Calculated properties

Within HSE12s, a free-standing 2D crystal of TaNbCSe₂ is found to have a theoretical E_gap of 0.00 eV.
Within MGGAC, Ga2Al2N3P (R3m) is found to have a mean density of states in a window of roughly ±0.4 eV centred on EF of 0.063 states/eV per atom.
Within PET-MAD-S 1.6 (machine-learned potential), Ag₄PtAu (P-3m1, #164) (superlattice with a 4 + 4 repeat) is found to have an atomic volume of 17.0 A^3/atom.
Within DFT (PBEsol), PdPtTe₂ (P-6m2, #187) (superlattice with a 2 + 2 repeat) is found to have an atomic volume of 21.2 A^3/atom.
EuFCl (P4/nmm, #129) was studied in HSEsol, where its magnetization M equals 2.33 μB/atom.
Within hybrid DFT (HSE06), ordered Mo₃Mg₀.₅Cd₀.₅ (P-4m2, #115) (superlattice with a 2 + 2 repeat) (remark: doubtful: the average over energy may be far from the value at the Fermi level itself, and can even change the other way) is found to have a mean density of states in a window of roughly ±0.4 eV centred on EF of 0.520 states/eV per atom.
Bi₂VSbO₈ (P2/c, #13) (superlattice with a 2 + 2 repeat) was studied in hybrid DFT (HSE06), where its ρ equals 7.402 g/cm³, its avg. NN distance rNN equals 1.906 Å, its lattice parameter b equals 11.31 Å, its cell parameter along the c axis equals 5.062 Å, its cell angle beta (conventional cell) equals 97.46 ° and its average distance from V to its 4 nearest neighbors equals 1.722 Å.
NbVSe₄ (R3m, #160) (superlattice with a 2 + 2 repeat) was studied in rev-vdW-DF2, where its theoretical E_gap equals 0.00 eV.